tetragonal ordered Al0.5Ga0.5P in P-4m2
functional: DFT-PBEsol
volume: 20.3 Å³/atom